Computed values

vdW-DF-cx run on tetragonal InN₂Sc [I4₁/amd] (remark: doubtful: it includes the strain energy of another functional's geometry) finished: E_f = -1.2 eV per atom
r²SCAN run on tetragonal AlCLaTi₂ [P4/mmm] finished: E_f = -0.2 eV per atom
LDA run on Al3PAs2 [I-4m2] finished: E_f = -0.5 eV per atom
HSE06 run on Ti2V3Mn [R-3m] finished: E_f = 0.2 eV per atom
r2SCAN+rVV10 run on trigonal CSe₂TaV [P3m1] finished: E_f = -0.8 eV per atom
r2SCAN+D3(BJ) run on Sn2CN4 [Aea2] (remark: doubtful: it includes the strain energy of another functional's geometry) finished: E_f = 0.2 eV per atom
r²SCAN run on CdZn3Se3Te [R3m] finished: E_f = -0.7 eV per atom
LAK run on rhombohedral SeSr₂Te [R3̄m] (remark: doubtful: it includes the strain energy of another functional's geometry) finished: E_f = -2.1 eV per atom
r²SCAN run on K2PdF3Cl [Amm2] finished: E_f = -2.2 eV per atom
MACE-MPA-0 (machine-learned potential) run on tetragonal Mg₅SeTe₄ [I4̄m2] finished: E_f = -1.0 eV per atom
r2SCAN+rVV10 run on trigonal Hf₂N₆Ti₃V [P3̄m1] finished: E_f = -1.8 eV per atom
SCAN run on monoclinic Cd₂O₇V₂ [C2/m] (remark: doubtful: it includes the strain energy of another functional's geometry) finished: E_f = -2.2 eV per atom
rVV10 run on trigonal I₂SSr₂ [P3̄m1] finished: E_f = -2.2 eV per atom
MACE-MPA-0 (machine-learned potential) run on cubic AlCaO₆SrTa [F4̄3m] finished: E_f = -3.2 eV per atom
MS1 run on monoclinic ReS₅TeW₂ [Cm] (remark: doubtful: it includes the strain energy of another functional's geometry) finished: E_f = -0.4 eV per atom
r²SCAN run on rhombohedral BeCd₄S₄Se [R3m] finished: E_f = -0.8 eV per atom
r²SCAN run on tetragonal Cr₅Ga₂Zr [P4̄m2] finished: E_f = 0.2 eV per atom
PBEsol run on tetragonal IrNiO₆Sr₂ [I4/m] finished: E_f = -1.7 eV per atom
LDA run on trigonal Cl₄ORh₄S₃ [P3m1] (remark: doubtful: it includes the strain energy of another functional's geometry) finished: E_f = -0.7 eV per atom
HSE06 run on monoclinic AuLiP₂ [C2/m] finished: E_f = -0.4 eV per atom
HSE06 run on monoclinic Bi₃Sc₆Se₂Te [C2/m] finished: E_f = -1.2 eV per atom
RPA@r2SCAN run on rhombohedral B₂Cr [R3̄m] finished: E_f = -0.4 eV per atom [experiment: B2Cr (C32, hexagonal, P6/mmm): formation enthalpy -31 kcal/mol]
r2SCAN+rVV10 run on trigonal Hf₂S₆Sn [P3̄m1] finished: E_f = -1.5 eV per atom
r²SCAN run on MgSnPAs [R3m] finished: E_f = -0.4 eV per atom
PBEsol run on Fe2Pt3Mn [C2/m] (remark: not the ground state) finished: E_f = -0.2 eV per atom
r²SCAN run on trigonal C₂NVZr₂ [P3̄m1] finished: E_f = -1.2 eV per atom
PBEsol run on SnZrBr6 [R-3] finished: E_f = -1.3 eV per atom
LAK run on tetragonal NiTa₂W [P4/mmm] (remark: doubtful: it includes the strain energy of another functional's geometry) finished: E_f = 0.0 eV per atom
LAK run on rhombohedral N₃VW₂ [R32] finished: E_f = -0.6 eV per atom
PET-OMat-S+D3(BJ) (machine-learned potential) run on HgCd5S3Se3 [P3m1] finished: E_f = -0.5 eV per atom
PBEsol run on cubic RuTi₂W [Fm3̄m] finished: E_f = -0.3 eV per atom
LDA run on K3La2YTe6 [C2/m] finished: E_f = -1.4 eV per atom